Computed values

a LaTlSSe(11-20) slab (space group R3m) (8.6 Å thick layer) was studied in SevenNet-0 (machine-learned potential), where its surface energy equals 0.51 J m⁻². The neutral Mn self-interstitial in ordered MnClBr0.5I0.5 (space group Cm) (periodic cell with 24 atoms) was studied in HSE06, where its theoretical largest gap near EF equals 1.713 eV, its theoretical HOMO-LUMO energy gap ΔEHL equals 0.000 eV, its total magnetic moment per cell equals 5 μB and its maximum spin magnetic moment on a single atom equals 4.572 μB. Within SevenNet-l3i5 (machine-learned potential), ordered Ta0.75Nb0.25NO (space group C2) is found to have a V/N of 13.4 Å³/atom. ordered MnMo0.5W0.5PtNi (space group Fmmm) was studied in vdW-DF2 (remark: doubtful: it includes the strain energy of another functional's geometry), where its formation energy equals 0.02 eV atom⁻¹. The (11-20) surface of Ni7Cu2 (space group P-31m) (4.3 Å film) was studied in SevenNet-l3i5 (machine-learned potential), where its surface energy equals 2.00 J m⁻². Hf4TiSSe9 (space group Cm) was studied in rVV10, where its formation energy equals -1.27 eV atom⁻¹. Within BEEF-vdW, a neutral Cr vacancy in CrAl2 (space group Cmcm) (48-atom cell, Cr-rich) (remark: doubtful: it includes the strain energy of another functional's geometry) is found to have a defect formation enthalpy ΔHf of 1.16 eV. Within revTPSS, NbMo2RuN4 (space group P3m1) is found to have a near-Fermi-level density of states (DOS, window half-width ≈ 0.4 eV) of 0.469 states/eV per atom. Within r²SCAN, a neutral C interstitial defect in LaAlGe (space group P-6m2) (periodic cell with 24 atoms) is found to have a near-Fermi-level density of states (DOS, window half-width ≈ 0.4 eV) of 0.296 states/eV per atom. a RbZnInAs2(100) slab (space group C2/m) (6.7 Å thick layer) was studied in r²SCAN, where its theoretical bandgap equals 0.60 eV. a CaAlSiH(11-20) slab (space group P3m1) (10.3 Å thick layer) was studied in TASK, where its electron affinity χ equals 3.15 eV. The (100) surface of CaRhSb2 (space group P4/nmm) (6.5 Å film) was studied in HSE06 (remark: doubtful), where its near-Fermi-level density of states (DOS, window half-width ≈ 0.2 eV) equals 0.465 states/eV per atom. A neutral Se monovacancy (site 1 of 2) in Ge7S2Se2Te3 (space group Cm) (periodic cell with 56 atoms) was studied in LDA, where its theoretical largest gap near EF equals 0.270 eV and its theoretical HOMO-LUMO energy gap ΔEHL equals 0.270 eV. SnCo3Ge2 (space group P6/mmm) was studied in PBEsol, where its near-Fermi-level density of states (DOS, window half-width ≈ 0.4 eV) equals 0.558 states/eV per atom. Within PBEsol, a substitutional F impurity at the O site (next to 2 Sc) in La3ScO6 (space group Amm2) (substituted fraction x = 1/18) is found to have a total magnetic moment per cell of 1 μB and a maximum spin magnetic moment on a single atom of 0.067 μB. a Mn4NiAuN2(11-20) slab (space group P-6m2) (5.6 Å thick layer) was studied in r²SCAN, where its near-Fermi-level density of states (DOS, window half-width ≈ 0.2 eV) equals 0.481 states/eV per atom, its spin polarization around the Fermi energy equals 4.39 % and its maximum spin magnetic moment on a single atom equals 3.845 μB. ordered USi0.5Ge0.5O4 (space group I-4) was studied in HISS, where its maximum spin magnetic moment on a single atom equals 1.716 μB. Within LDA, Cd2Au2InSn (space group P-4m2) is found to have a near-Fermi-level density of states (DOS, window half-width ≈ 0.4 eV) of 0.354 states/eV per atom. Within r²SCAN, the (110) surface of NbRh8 (space group I4/mmm) (11.4 Å film) is found to have a surface energy of 2.45 J m⁻². Within LDA, the (11-20) surface of Ni2Ag2In5Bi (space group P3m1) (4.5 Å film) (remark: doubtful) is found to have a near-Fermi-level density of states (DOS, window half-width ≈ 0.2 eV) of 0.528 states/eV per atom. A substitutional Sn impurity at the Sb site (next to 4 Al) in ordered In0.4Al0.6As0.6Sb0.4 (space group Imm2) (substituted fraction x = 1/10) was studied in PET-OMat-S (machine-learned potential), where its substitutional energy equals 1.08 eV. Within rVV10, an isolated sheet of GeI2 (space group R-3m) (N = 2 layers) is found to have a cleavage energy of 0.30 J m⁻². a La2NiGa6(311) slab (space group Fm-3m) (10.6 Å thick layer) was studied in r²SCAN, where its ⟨dNN⟩ equals 2.578 Å, its z_max − z_min of the slab's atomic positions equals 9.381 Å and its minimum interatomic distance equals 2.345 Å. A substitutional Y impurity at the Zr site in ZrVB4 (space group P6/mmm) (substituted fraction x = 1/4) was studied in r²SCAN, where its unit cell dimension a equals 3.083 Å, its c-axis lattice parameter equals 6.677 Å, its ⟨dNN⟩ (dopant site, 12-fold coordination) equals 2.571 Å and its change in cell volume per atom equals 1.753 %.